| crystal | symmetry | theory | result |
|---|---|---|---|
| TiCl3 | P-1 | r2SCAN+U+rVV10 | electrons per atom (filled shells, Ti 3d) 2.4; band centre from the valence band top (filled shells, Ti 3d) -2.57 eV; electrons per atom (filled shells, Cl 3p) 5.4; band centre from the valence band top (filled shells, Cl 3p) -3.26 eV |
| triclinic C7H7NS4W | P-1 | r2SCAN+rVV10 | electrons per atom (filled shells, C 2p) 2.8; band centre from the valence band top (filled shells, C 2p) -5.39 eV; electrons per atom (filled shells, S 3p) 4.3; band centre from the valence band top (filled shells, S 3p) -2.02 eV |
| tetragonal Ni4Pt5Zn | P4/mmm | DFT-r2SCAN | electrons per atom (filled shells, Ni 3d) 8.7; band centre from the Fermi level (filled shells, Ni 3d) -2.06 eV; electrons per atom (filled shells, Pt 5d) 9.1; band centre from the Fermi level (filled shells, Pt 5d) -3.62 eV; electrons per atom (filled shells, Zn 3d) 10; band centre from the Fermi level (filled shells, Zn 3d) -7.44 eV |
| tetragonal CuReO4 (copper(I) perrhenate) | I41cd | DFT-r2SCAN | electrons per atom (filled shells, Cu 3d) 9.6; band centre from the valence band top (filled shells, Cu 3d) -0.63 eV; electrons per atom (filled shells, Re 5d) 4.0; band centre from the valence band top (filled shells, Re 5d) -6.80 eV; electrons per atom (filled shells, O 2p) 4.8; band centre from the valence band top (filled shells, O 2p) -5.03 eV |
| monoclinic C16H6CoN10 | P21/c | r2SCAN+rVV10 | electrons per atom (filled shells, H 1s) 0.6; band centre from the valence band top (filled shells, H 1s) -6.05 eV |
| hexagonal AuBa2PdSb2 | P-6m2 | r2SCAN+rVV10 | electrons per atom (filled shells, Sb 5s) 1.7; band centre from the Fermi level (filled shells, Sb 5s) -9.06 eV; electrons per atom (filled shells, Sb 5p) 4.3; band centre from the Fermi level (filled shells, Sb 5p) -2.08 eV |
| rhombohedral BHf2Sn | R-3m | DFT-r2SCAN | electrons per atom (filled shells, B 2p) 2.7; band centre from the Fermi level (filled shells, B 2p) -2.03 eV |
| Mg2Ir2Zn | P4/mbm | DFT-r2SCAN | electrons per atom (filled shells, Ir 5d) 8.5; band centre from the Fermi level (filled shells, Ir 5d) -2.49 eV; electrons per atom (filled shells, Zn 3d) 9.9; band centre from the Fermi level (filled shells, Zn 3d) -6.97 eV |
| KAl(SO4)2 | C2/m | DFT-r2SCAN | electrons per atom (filled shells, K 3p) 6.0; band centre from the valence band top (filled shells, K 3p) -10.68 eV; electrons per atom (filled shells, Al 3p) 0.8; band centre from the valence band top (filled shells, Al 3p) -7.06 eV; electrons per atom (filled shells, S 3p) 1.2; band centre from the valence band top (filled shells, S 3p) -6.43 eV |
| C7H7ClCuN | P21/c | r2SCAN+rVV10 | electrons per atom (filled shells, N 2p) 3.6; band centre from the valence band top (filled shells, N 2p) -5.30 eV; electrons per atom (filled shells, H 1s) 0.7; band centre from the valence band top (filled shells, H 1s) -6.37 eV; electrons per atom (filled shells, Cu 3d) 9.5; band centre from the valence band top (filled shells, Cu 3d) -1.38 eV |
| tetragonal CuPTa4 | P4/mcc | DFT-r2SCAN | electrons per atom (filled shells, Ta 5d) 4.1; band centre from the Fermi level (filled shells, Ta 5d) -2.34 eV; electrons per atom (filled shells, Cu 3d) 9.5; band centre from the Fermi level (filled shells, Cu 3d) -3.90 eV; electrons per atom (filled shells, P 3p) 3.5; band centre from the Fermi level (filled shells, P 3p) -5.72 eV |
| monoclinic BaCoO7P2 | P21/c | r2SCAN+U | electrons per atom (filled shells, O 2p) 5.1; band centre from the valence band top (filled shells, O 2p) -3.29 eV |
| In2Ga3Bi2 | C2/m | r2SCAN+rVV10 | electrons per atom (filled shells, Bi 6s) 1.7; band centre from the Fermi level (filled shells, Bi 6s) -10.64 eV; electrons per atom (filled shells, Bi 6p) 3.0; band centre from the Fermi level (filled shells, Bi 6p) -2.83 eV |
| RaAlSi4O3N5 | Cmc21 | DFT-r2SCAN | electrons per atom (filled shells, N 2p) 4.6; band centre from the valence band top (filled shells, N 2p) -3.73 eV |
| triclinic C11H8Br3O7Re | P-1 | r2SCAN+rVV10 | electrons per atom (filled shells, O 2p) 4.6; band centre from the valence band top (filled shells, O 2p) -5.30 eV; electrons per atom (filled shells, Br 4p) 5.0; band centre from the valence band top (filled shells, Br 4p) -2.85 eV |
| orthorhombic BaSc2Se4 | Pnma | r2SCAN+rVV10 | electrons per atom (filled shells, Ba 5p) 6.0; band centre from the valence band top (filled shells, Ba 5p) -12.56 eV; electrons per atom (filled shells, Sc 3d) 1.6; electrons per atom (filled shells, Se 4p) 4.9; band centre from the valence band top (filled shells, Se 4p) -2.15 eV |
| tetragonal HfPRh5 | P4/mmm | DFT-r2SCAN | electrons per atom (filled shells, Hf 5d) 2.9; band centre from the Fermi level (filled shells, Hf 5d) -2.76 eV; electrons per atom (filled shells, Rh 4d) 8.2; band centre from the Fermi level (filled shells, Rh 4d) -2.64 eV; electrons per atom (filled shells, P 3p) 3.4; band centre from the Fermi level (filled shells, P 3p) -5.33 eV |
| rhombohedral GaIn2Pd4Y | R-3m | DFT-r2SCAN | electrons per atom (filled shells, Y 4d) 2.0; band centre from the Fermi level (filled shells, Y 4d) -2.97 eV; electrons per atom (filled shells, Pd 4d) 9.3; band centre from the Fermi level (filled shells, Pd 4d) -3.42 eV; electrons per atom (filled shells, In 5s) 1.1; band centre from the Fermi level (filled shells, In 5s) -6.36 eV |
| C11H5F4NO | P-1 | r2SCAN+rVV10 | electrons per atom (filled shells, N 2p) 4.1; band centre from the valence band top (filled shells, N 2p) -5.53 eV; electrons per atom (filled shells, F 2p) 5.2; band centre from the valence band top (filled shells, F 2p) -6.45 eV |
| CaPdAuGa2 | P4/nmm | DFT-r2SCAN | electrons per atom (filled shells, Ga 4p) 2.4; band centre from the Fermi level (filled shells, Ga 4p) -3.14 eV |
| monoclinic Ni3Pt4Ta2 | C2/m | DFT-r2SCAN | electrons per atom (filled shells, Ta 5d) 3.9; band centre from the Fermi level (filled shells, Ta 5d) -3.41 eV; electrons per atom (filled shells, Ni 3d) 8.8; band centre from the Fermi level (filled shells, Ni 3d) -1.60 eV; electrons per atom (filled shells, Pt 5d) 8.9; band centre from the Fermi level (filled shells, Pt 5d) -4.07 eV |
| trigonal Hf2PdZn6 | P-3m1 | DFT-r2SCAN | electrons per atom (filled shells, Hf 5d) 3.6; band centre from the Fermi level (filled shells, Hf 5d) -1.96 eV; electrons per atom (filled shells, Pd 4d) 9.4; band centre from the Fermi level (filled shells, Pd 4d) -3.65 eV; electrons per atom (filled shells, Zn 3d) 9.9; band centre from the Fermi level (filled shells, Zn 3d) -7.59 eV |
| Ba6SbPo2I3 | C2/m | r2SCAN+rVV10 | electrons per atom (filled shells, Ba 5p) 6.0; band centre from the Fermi level (filled shells, Ba 5p) -15.05 eV; electrons per atom (filled shells, Sb 5s) 1.8; band centre from the Fermi level (filled shells, Sb 5s) -8.97 eV; electrons per atom (filled shells, Sb 5p) 5.0; band centre from the Fermi level (filled shells, Sb 5p) -2.14 eV |
| rhombohedral InLiO6Pb2 | R3 | DFT-r2SCAN | electrons per atom (filled shells, Pb 6s) 1.0; band centre from the valence band top (filled shells, Pb 6s) -6.48 eV; electrons per atom (filled shells, Pb 6p) 0.9; band centre from the valence band top (filled shells, Pb 6p) -2.84 eV; electrons per atom (filled shells, In 5s) 0.5; band centre from the valence band top (filled shells, In 5s) -4.21 eV |